{"formula": "La2InO2", "sg": "I4/mmm", "xc": "r2SCAN", "maximum local magnetic moment [Bohr magnetons]": 0.65, "saturation magnetization [T]": 0.00, "energy by which FM order is favored over the best competing order [meV per magnetic atom]": -32}